{"compound": "Tl2SnVBr6", "space_group": "P21/c", "method": "r2SCAN+U+rVV10", "principal EFG component V_zz at the Tl site [×10²¹ V/m²]": -3.99, "asymmetry parameter of the electric field gradient at Tl": 0.07, "principal EFG component V_zz at the Sn site [×10²¹ V/m²]": -1.32, "asymmetry parameter of the electric field gradient at Sn": 0.69, "principal EFG component V_zz at the V site [×10²¹ V/m²]": 0.175, "asymmetry parameter of the electric field gradient at V": 0.83}
{"compound": "C6H13InO3", "space_group": "P1", "method": "r2SCAN+rVV10", "average QTAIM charge of In [e]": 1.52, "average QTAIM charge of H [e]": 0.02, "average QTAIM charge of C [e]": 0.31, "average QTAIM charge of O [e]": -1.22}
{"compound": "Co3Fe", "space_group": "P4/mmm, No. 123", "method": "DFT (r2SCAN)", "formation enthalpy [eV per atom]": -0.11}
{"compound": "Rh2Mg5Y", "space_group": "Immm, No. 71", "method": "DFT (r2SCAN)", "remark": "metallic, and in good metals electrons carry most of the heat", "Pugh's ductility index (B/G)": 2.55, "speed of longitudinal sound waves [km/s]": 4.88, "transverse wave speed c_T [km/s]": 2.48, "average sound speed v_avg [km/s]": 2.77, "θ_Debye [K]": 302, "κ_min [W/m·K]": 0.73}
{"compound": "Sn4Mg7Ca3", "space_group": "C2/m, No. 12", "method": "DFT (r2SCAN)", "ε_2 at 3 eV excluding the intraband (Drude) term": 17, "ε_2 at 5 eV excluding the intraband (Drude) term": 4.3}
{"compound": "Ni15Ti4Sb", "space_group": "P4/mmm, No. 123", "method": "DFT (r2SCAN)", "ε_2 at 3 eV excluding the intraband (Drude) term": 21, "ε_2 at 5 eV excluding the intraband (Drude) term": 7.6}
{"compound": "Th2NaRb3Te6", "space_group": "C2/m, No. 12", "method": "r2SCAN+rVV10", "formation enthalpy [eV per atom]": -1.41}
{"compound": "PbCuF4", "space_group": "I4/mcm", "method": "DFT (r2SCAN)", "conduction-band effective mass [m0]": 5.00}
{"compound": "Co9V2Ti", "space_group": "P4/mmm, No. 123", "method": "DFT (r2SCAN)", "minimum V–Co interatomic distance [angstrom]": 2.45, "d_NN(Co–Co) [angstrom]": 2.47, "minimum Ti–Co interatomic distance [angstrom]": 2.50}
{"compound": "Ga2ScTlBr6", "space_group": "R3, No. 146", "method": "r2SCAN+rVV10", "principal EFG component V_zz at the Tl site [×10²¹ V/m²]": 3.11, "asymmetry parameter of the electric field gradient at Tl": 0.00, "principal EFG component V_zz at the Sc site [×10²¹ V/m²]": -0.105, "asymmetry parameter of the electric field gradient at Sc": 0.00, "magnitude of the Sc quadrupole coupling constant [MHz]": 0.560, "maximum scandium nuclear quadrupole resonance (NQR) frequency [MHz]": 0.120}
{"compound": "AuAg3Sr2Sb4", "space_group": "P-4m2, No. 115", "method": "r2SCAN+rVV10", "ε_2 at 0.5 eV excluding the intraband (Drude) term": 35, "ε_2 at 0.75 eV excluding the intraband (Drude) term": 19, "ε_2 at 1 eV excluding the intraband (Drude) term": 8.2, "ε_2 at 1.25 eV excluding the intraband (Drude) term": 5.8, "ε_2 at 1.5 eV excluding the intraband (Drude) term": 5.7, "ε_2 at 2 eV excluding the intraband (Drude) term": 11}
{"compound": "CuLa2AsS5", "space_group": "Cmc21, No. 36", "method": "DFT (r2SCAN)", "elastic stiffness C44 [GPa]": 30.7, "elastic stiffness C55 [GPa]": 7.8, "elastic stiffness C66 [GPa]": 9.5}
{"compound": "InAgRb2F6", "space_group": "Fm-3m, No. 225", "method": "DFT (r2SCAN)", "conduction-band effective mass [m0]": 0.48}
{"compound": "MoZrCa2O6", "space_group": "P-1, No. 2", "method": "r2SCAN+U", "magnetization M [μB/atom]": 0.00}
{"compound": "La8Ge3Te4S", "space_group": "R-3m, No. 166", "method": "r2SCAN+rVV10", "cell volume per atom [Å^3/atom]": 31.7}
{"compound": "Sn2La", "space_group": "Cmmm, No. 65", "method": "DFT (r2SCAN)", "d_NN(Sn–Sn) [angstrom]": 2.99, "minimum La–Sn interatomic distance [angstrom]": 3.30}
{"compound": "InZn4Ag3Ba2", "space_group": "P-4m2, No. 115", "method": "DFT (r2SCAN)", "minimum Ag–Zn interatomic distance [angstrom]": 2.68, "minimum Zn–In interatomic distance [angstrom]": 2.75, "minimum Ba–Zn interatomic distance [angstrom]": 3.55}
{"compound": "AmBa2S6", "space_group": "P42/nmc, No. 137", "method": "hybrid DFT (HSE06)", "calculated E_gap [eV]": 0.81}
{"compound": "BaSc2As2", "space_group": "I4/mmm", "method": "r2SCAN+rVV10", "free-carrier plasma frequency [eV]": 1.43, "rms Fermi velocity ⟨v_F²⟩^(1/2) [×10⁵ m/s]": 2.33, "interconnect figure of merit ρλ [×10⁻¹⁶ Ω m²]": 65.0, "smallest principal plasma frequency [eV]": 0.72, "largest principal plasma frequency [eV]": 1.67, "ρ × λ (best axis) [×10⁻¹⁶ Ω m²]": 48.1}
{"compound": "SnRh6La12", "space_group": "Im-3, No. 204", "method": "DFT (r2SCAN)", "reflectance at a wavelength of 450 nm [%]": 50, "reflectance at a wavelength of 550 nm [%]": 50, "reflectance at a wavelength of 633 nm [%]": 55, "reflectance at a wavelength of 650 nm [%]": 56}
{"compound": "NiAs-type RhBi", "space_group": "P63/mmc", "method": "DFT (r2SCAN)", "Rh 4d projected DOS at the Fermi level (states/eV per Rh atom)": 0.63, "Bi 6s projected DOS at the Fermi level (states/eV per Bi atom)": 0.075, "Bi 6p projected DOS at the Fermi level (states/eV per Bi atom)": 0.41}
{"compound": "Zn3Ti3O", "space_group": "Fd-3m, No. 227", "method": "DFT (r2SCAN)", "minimum Ti–O interatomic distance [angstrom]": 2.11, "d_NN(Zn–Zn) [angstrom]": 2.47}
{"compound": "TiAg2Tl2Se4", "space_group": "C222, No. 21", "method": "r2SCAN+rVV10 shifted to the HSE06 gap", "index of refraction for a-polarized light (589 nm)": 3.33, "refractive index for 589 nm light polarised parallel to the b-axis": 3.54, "refractive index along the c axis at 589 nm": 3.27}
{"compound": "Sc2CoAl3", "space_group": "P63/mmc", "method": "DFT (r2SCAN)", "Sc atomic magnetic moment μ(Sc) [μB]": 0.22, "Co atomic magnetic moment μ(Co) [μB]": -0.61}
{"compound": "InAg4", "space_group": "Fdd2, No. 43", "method": "DFT (r2SCAN)", "resistivity–mean free path product along the worst axis [×10⁻¹⁶ Ω m²]": 13.7}
{"compound": "Mg2Au4ZnGe", "space_group": "R-3m", "method": "DFT (r2SCAN)", "magnitude of the Zn quadrupole coupling constant [MHz]": 0.354, "maximum zinc nuclear quadrupole resonance (NQR) frequency [MHz]": 0.106, "principal EFG component V_zz at the Ge site [×10²¹ V/m²]": 0.95, "asymmetry parameter of the electric field gradient at Ge": 0.00, "magnitude of the Ge quadrupole coupling constant [MHz]": 4.49, "maximum germanium nuclear quadrupole resonance (NQR) frequency [MHz]": 0.748}
{"compound": "In5HfMg4", "space_group": "P4/mmm, No. 123", "method": "DFT (r2SCAN)", "average QTAIM charge of Mg [e]": 1.43, "average QTAIM charge of Hf [e]": 0.77, "average QTAIM charge of In [e]": -1.30}
{"compound": "In2MgY3", "space_group": "Cmmm, No. 65", "method": "DFT (r2SCAN)", "absorption cross section per particle volume (C_abs/V) for a small sphere immersed in water, 400 to 700 nm [μm²/μm³]": 16, "absorption cross section per particle volume (C_abs/V) for a small sphere immersed in water, 700 to 1350 nm [μm²/μm³]": 3.6}
{"compound": "Zn6MgCa2", "space_group": "P-3m1, No. 164", "method": "DFT (r2SCAN)", "Ca 3d projected DOS at the Fermi level (states/eV per Ca atom)": 0.56, "Zn 3d projected DOS at the Fermi level (states/eV per Zn atom)": 0.006}
{"compound": "C5H3NO5", "space_group": "C2/c", "method": "r2SCAN+rVV10", "N 2p orbital occupancy per atom": 1.8, "centre of gravity of the occupied N 2p states with respect to the top of the valence band [eV]": -7.59}
{"compound": "Y2Ra3O5Cl2", "space_group": "I4/mmm, No. 139", "method": "DFT (r2SCAN)", "calculated direct band gap [eV]": 4.48, "calculated electronic band gap E_g with SOC included [eV]": 4.45}
{"compound": "SrHfAs2O8", "space_group": "C2/m, No. 12", "method": "DFT (r2SCAN)", "Hf 5d orbital occupancy per atom": 1.7, "centre of gravity of the occupied Hf 5d states with respect to the top of the valence band [eV]": -3.59, "As 4s orbital occupancy per atom": 0.5, "centre of gravity of the occupied As 4s states with respect to the top of the valence band [eV]": -8.22, "As 4p orbital occupancy per atom": 1.2, "centre of gravity of the occupied As 4p states with respect to the top of the valence band [eV]": -4.56}